a free-standing (111) film of 3 cation layers cut from non-polar orthorhombic (Pbcn) HfO2, indexed on a 4.9 × 5.7 × 5.2 Å cell, bare / PBEsol on r2SCAN+rVV10 geometries (remark: not checked against measurements) / energy of the crystal that it was cut from relative to the bulk monoclinic (P21/c) phase 133.1 meV per cation